a-TiO2, reaction Ti-O + CH3OH → Ti-OCH3 + H-O of one molecule with one Ti-O bond, for one 1.96 Å Ti–O linkage taken as typical, its target Ti having 6 bonds to O and its leaving O bridging 3 Ti at 99° and 102° to the linkage, computed before adding the molecule | r²SCAN+rVV10 (remark: a learned potential made the glass) | net atomic charge on the attacked Ti (Bader): 2.30 e | QTAIM charge of the leaving O atom: -1.17 e